DFT results

PBE run on MnFeNi4Pd2 (P-4m2) finished: computed band gap = 0.0 eV
PBEsol run on Ga2InAlSb4 (P3m1) finished: volume = 30 Å³/atom